Simulation summary

* BaCoCm₂S₅ in No. 140: r2SCAN meta-GGA magnitude of the Co quadrupole coupling constant 44.0 MHz, maximum cobalt nuclear quadrupole resonance (NQR) frequency 9.44 MHz